Simulation summary

HSE06-D3//r2SCAN+rVV10 predicts that C<sub>2</sub>H<sub>6</sub> adsorbed on the amorphous Al<sub>2</sub>O<sub>3</sub> surface carrying 7.2 OH per square nanometre (adsorbed as the whole molecule, 0.90 per square nanometre) (remark: not checked against measurements; one small patch, and a learned potential made the glass; the surface is metastable, as it has a lower form) has a binding energy to the surface (negative if bound) of -0.35 eV.
ωB97M-V//r2SCAN+rVV10 gives EtOH adsorbed on amorphous SiO2 with 4.1 OH per nm² (coverage 0.69 per nm², intact) (remark: the same calculation in r2SCAN+rVV10 missed its lab check; one small patch, and a learned potential made the glass; the surface is metastable, as it has a lower form) a binding energy to the surface (negative if bound) of -0.96 eV.
r2SCAN+rVV10//rev-vdW-DF2 predicts that NO/NiAl(110) with mixed Al/Ni termination (remark: the same calculation in rev-vdW-DF2 missed its lab check) has a ΔE<sub>ads</sub> (negative for stable adsorption) of -2.14 eV and a formation energy taking NH<sub>3</sub>(g), H<sub>2</sub>O(g) and H<sub>2</sub>(g) as reference states of 2.32 eV.
optB88-vdW//rev-vdW-DF2 gives Ru(C2H5)Cp(CO)2 adsorbed on Ru(0001) precovered with 7.5 H per nm² (slab cell with a surface area of 1.59 nm²) (remark: the same calculation in rev-vdW-DF2 missed its lab check on clean surfaces) a ΔE<sub>ads</sub> (negative for stable adsorption) of -2.44 eV and a ΔE<sub>ads</sub> relative to the clean surface (positive = weaker adsorption) of 0.20 eV.
RPBE-D3//r2SCAN+rVV10 gives MoO<sub>2</sub>Cl<sub>2</sub> adsorbed on Si<sub>0.5</sub>Ge<sub>0.5</sub>(100) terminated by OH at every dimer Si and H at every dimer Ge, on alternating sides of the row (adsorbed as the whole molecule, 0.82 per square nanometre) (remark: not checked against measurements; one random arrangement of the alloy; at best metastable, as a reacted form is lower in r2SCAN+rVV10) a binding energy to the surface (negative if bound) of -0.79 eV.
RPBE//rev-vdW-DF2 gives HMe-amd adsorbed on Ni(111) (HMe-amd: N,N'-dimethylacetamidine) (remark: the same calculation in rev-vdW-DF2 missed its lab check) a ΔE<sub>ads</sub> (negative for stable adsorption) of 0.19 eV and a formation energy taking CH<sub>4</sub>(g), NH<sub>3</sub>(g) and H<sub>2</sub>(g) as reference states of 5.51 eV.
vdW-DF2 gives HfCp(NMe2)3 adsorbed on bare Pt(111) (coverage 0.94 per nm², intact) (remark: the same calculation in r2SCAN+rVV10 missed its lab check) a binding energy to the surface (negative if bound) of -1.59 eV.
CCSD(T)-corrected RPA+rSE//r2SCAN+rVV10 predicts that AlMe3 adsorbed on β-Si3N4(0001) with 6.0 Si-H and 6.0 NH per nm² (coverage 0.67 per nm², intact) (remark: not checked against measurements; counts from the monomer, though the vapour can be largely dimers) has a binding energy to the surface (negative if bound) of -0.92 eV.